First-principles data

Formula  Case  Theory  Remark  Result
Si–O scission by OH⁻(aq) in SiF3-OPO(OH)2 (PSG cluster model)  3 additional explicit water molecules, 1 M etchant, associative mechanism  ωB97M-V/C-PCM//B3LYP-D4  this method missed its lab check  ΔG of the reactant complex vs. separated reactants (25 °C) -95.7 kJ/mol; first transition-state free energy with respect to infinitely separated reactants (silicon–oxygen bond formation and hydrogen transfer, 25 °C) -87.2 kJ/mol; relative Gibbs energy of the intermediate adduct (25 °C, separated reactants taken as zero) -138.6 kJ/mol; Gibbs free energy of TS2 (Si–O bond cleavage) relative to the separated reactants at 25 °C -110.5 kJ/mol; ΔGPC relative to isolated reactants (T = 25 °C) -136.5 kJ/mol
oxidative attack of H2O2 on the Ge–Si bond of the Ge(SiH3)F2–SiH3 cluster model of SiGe in water  stepwise oxidation mechanism, 3 additional explicit waters, etchant concentration 1 mol/L  r2SCAN-D4/SMD//B3LYP-D4  this method missed its lab check  ΔG of the reactant complex vs. separated reactants (25 °C) 20.1 kJ/mol; Gibbs energy of the first transition state relative to the separated reactants (Si-O forms, Ge-Si breaks and H transfer, 25 °C) 49.5 kJ/mol; Gibbs free energy of the intermediate (bond cleaved, nothing in its place) relative to the separated reactants at 25 °C 32.2 kJ/mol; Gibbs energy of the second transition state relative to the separated reactants (Ge-O forms, O-O breaks and H transfer, 25 °C) 43.7 kJ/mol
the aqueous cleavage of the In-As bond of InCl2(H2O)-AsH2 (a cluster model of InAs) by H3PO4  3 further explicit waters, etchant at 1 mol/L, a path on which the metal first binds the new group  ωB97M-V/SMD//B3LYP-D4  this method missed its lab check; includes the metal's uptake of water; the metal may hold too few waters  ΔG of the reactant complex vs. separated reactants (25 °C) 16.2 kJ/mol; activation free energy from the separated reactants to the first transition state (In–O bond formation) at 25 °C 26.2 kJ/mol; ΔG(INT1) at 25 °C relative to separated reactants (scissile bond intact, incoming non-water ligand coordinated to the metal) 2.1 kJ/mol; free energy of the hydrogen-transfer transition state TS2 with respect to the isolated reactants at 25 °C 62.1 kJ/mol; free energy of intermediate 2, with the bond unbroken and a new non-aqua ligand on the metal centre, relative to the isolated reactants at 25 °C 2.2 kJ/mol; ΔG(TS3, In–As cleavage) vs. separated reactants at 25 °C 23.9 kJ/mol
Si-O bond breaking by aqueous HF/H3PO4 etchant in the Si(CH3)(OH)2-OSiH3 cluster model of low-k carbon-doped oxide  3 additional explicit water molecules, 1 M preassociated etchant, associative pathway  PBE0-D3(BJ)/SMD//B3LYP-D4  this method missed its lab check  ΔG of the reactant complex vs. separated reactants (25 °C) 17.4 kJ/mol; first transition-state free energy with respect to infinitely separated reactants (silicon–fluorine bond formation and hydrogen transfer, 25 °C) 65.6 kJ/mol; ΔG of the first intermediate (adduct) vs. separated reactants at 25 °C 52.1 kJ/mol; free energy of intermediate 2 (an adduct) with respect to the isolated reactants at 25 °C 58.6 kJ/mol; ΔGPC relative to isolated reactants (T = 25 °C) 12.9 kJ/mol
aqueous In(OH)2(H2O)-PH2 + HF reaction (In–P cleavage, InP cluster model)  microsolvated by 3 extra waters, 1 mol/L etchant, metal binds the entering ligand first  ωB97M-V/C-PCM//B3LYP-D4  this method missed its lab check; includes the metal's uptake of water; the metal may hold too few waters  ΔG of the reactant complex vs. separated reactants (25 °C) -28.0 kJ/mol; Gibbs energy at 25 °C of the hydrogen-transfer transition state TS1 with respect to the infinitely separated reactants 50.5 kJ/mol; Gibbs energy of the first intermediate relative to the separated reactants (with the bond whole and no new group other than water on the metal, 25 °C) 4.5 kJ/mol; free energy of intermediate 2, with the bond unbroken and a new non-aqua ligand on the metal centre, relative to the isolated reactants at 25 °C -20.1 kJ/mol; ΔG(TS3, In–P cleavage) vs. separated reactants at 25 °C -9.6 kJ/mol; ΔGPC relative to isolated reactants (T = 25 °C) -12.1 kJ/mol
aqueous cleavage of the Si-Si bond of Si(OSiH3)(SiH3)(OH)-SiH3 (a cluster model of silicon with oxygen) by water  model with 3 extra explicit waters, reacting associatively in pure water  r2SCAN-D4/SMD//B3LYP-D4  this method missed its lab check  ΔG of the reactant complex vs. separated reactants (25 °C) 12.6 kJ/mol; ΔG of the first intermediate (adduct) vs. separated reactants at 25 °C 75.4 kJ/mol; relative Gibbs energy of TS2 (Si-Si cleavage, 25 °C, separated reactants = 0) 77.5 kJ/mol; ΔG(IM2) relative to isolated reactants (bond cleaved, new group on central atom, T = 25 °C) 61.1 kJ/mol; ΔGPC relative to isolated reactants (T = 25 °C) -93.9 kJ/mol
aqueous reaction of water with the SiGe model cluster Ge(SiH3)(OH)2-SiH3 that breaks the Ge–Si bond  model with 3 extra explicit waters, reacting associatively in pure water  PBE0-D3(BJ)/SMD//B3LYP-D4  this method missed its lab check  ΔG of the reactant complex vs. separated reactants (25 °C) 4.4 kJ/mol; ΔG of the first intermediate (adduct) vs. separated reactants at 25 °C 97.3 kJ/mol; Gibbs free energy of TS2 (Ge–Si bond cleavage) relative to the separated reactants at 25 °C 151.4 kJ/mol; ΔG(IM2) relative to isolated reactants (bond cleaved, new group on central atom, T = 25 °C) 144.1 kJ/mol; ΔGPC relative to isolated reactants (T = 25 °C) 0.3 kJ/mol
the aqueous cleavage of the Al-N bond of [Al(OH)3-NH2]⁻ (a cluster model of AlN in an alkali) by H2O2 (keeping its O-O bond)  3 further explicit waters, etchant at 1 mol/L, a path on which the metal first binds the new group  LC-ωPBE-D3(BJ)/SMD//B3LYP-D4  this method missed its lab check; includes the metal's uptake of water; the metal may hold too few waters  ΔG of the reactant complex vs. separated reactants (25 °C) -56.1 kJ/mol; activation free energy from the separated reactants to the first transition state (Al–O bond formation) at 25 °C -13.3 kJ/mol; relative free energy of the pre-cleavage intermediate carrying a new non-aqua ligand on the metal (25 °C, sum of isolated reactants set to zero) -57.4 kJ/mol; Gibbs free energy of TS2 (Al–N bond cleavage) relative to the separated reactants at 25 °C -40.3 kJ/mol; ΔGPC relative to isolated reactants (T = 25 °C) -62.0 kJ/mol
aqueous reaction of water with the Sc2O3 model cluster Sc(OH)2(H2O)-OSc(OH)2(H2O) that breaks the Sc–O bond  model with 3 extra explicit waters, bond hydrolysis in pure water  ωB97M-V/SMD//B3LYP-D4  this method missed its lab check; includes the metal's uptake of water; the metal may hold too few waters; forms with a further bridge, which can be much lower, were left out  ΔG of the reactant complex vs. separated reactants (25 °C) -50.8 kJ/mol; Gibbs free energy of activation for Sc–O bond cleavage at 25 °C relative to the separated reactants -4.9 kJ/mol; ΔGPC relative to isolated reactants (T = 25 °C) -33.6 kJ/mol
the aqueous cleavage of the Si-Ge bond of Si(SiH3)2(OH)-GeH3 (a cluster model of SiGe) by water  3 further explicit waters, in pure water, direct path with no adduct  ωB97M-V/SMD//B3LYP-D4  this method missed its lab check  ΔG of the reactant complex vs. separated reactants (25 °C) 11.9 kJ/mol; ΔG(separated reactants → intermediate) at 25 °C, with the bond cleaved and a new substituent on the central atom 74.8 kJ/mol; ΔGPC relative to isolated reactants (T = 25 °C) -61.1 kJ/mol
reaction of Ga(OH)F(H2O)–OGa(OH)2(H2O) (model compound for Ga2O3) with HF and the H3O⁺ ion that cleaves the Ga–O linkage in water  microsolvated by 3 additional H2O, c(preassociated etchant) = 1 mol/L, entering ligand first adds to the metal center  ωB97M-V/SMD//B3LYP-D4  this method missed its lab check; includes the metal's uptake of water; the metal may hold too few waters; forms with a further bridge, which can be much lower, were left out  ΔG of the reactant complex vs. separated reactants (25 °C) -40.7 kJ/mol; activation free energy from the separated reactants to the first transition state (Ga–F bond formation) at 25 °C -24.4 kJ/mol; relative free energy of the pre-cleavage intermediate carrying a new non-aqua ligand on the metal (25 °C, sum of isolated reactants set to zero) -76.2 kJ/mol; Gibbs free energy of TS2 (Ga–O bond cleavage with H transfer) relative to the separated reactants at 25 °C -29.1 kJ/mol; ΔGPC relative to isolated reactants (T = 25 °C) -41.4 kJ/mol
aqueous GeH2(SiH3)-SiH3 + NH2O⁻ reaction (Ge–Si cleavage, SiGe cluster model)  reactants plus 3 explicit H2O, etchant conc. 1 M, direct non-adduct route  ωB97M-V/C-PCM//B3LYP-D4  this method missed its lab check  ΔG of the reactant complex vs. separated reactants (25 °C) 37.5 kJ/mol; ΔG(separated reactants → intermediate) at 25 °C, with the bond cleaved and a new substituent on the central atom 95.1 kJ/mol; free energy of the second transition state (Ge–O bond formation and hydrogen transfer) with respect to the isolated reactants at 25 °C 117.2 kJ/mol; ΔGPC relative to isolated reactants (T = 25 °C) 24.1 kJ/mol